Calculations on electrons as charge carriers in C₂H₆BiN₉OS (P1̄, no. 2) with r²SCAN + spin-orbit coupling yield a Seebeck coefficient (1e+18 cm⁻³ doping, 600 K) of -721 uV/K, a Seebeck coefficient (1e+19 cm⁻³ doping, 600 K) of -522 uV/K, a Seebeck coefficient (1e+20 cm⁻³ doping, 600 K) of -322 uV/K and a Seebeck coefficient (1e+21 cm⁻³ doping, 600 K) of -112 uV/K.